Simulation summary

With r2SCAN+rVV10, we obtain for MgHgSe₂ in Pmn2₁, #31 (absolute temperature 300 K) a frequency below which heat is carried in 100 nm grains (50%) of 72 cm-1 and a frequency below which heat is carried in 100 nm grains (90%) of 97 cm-1.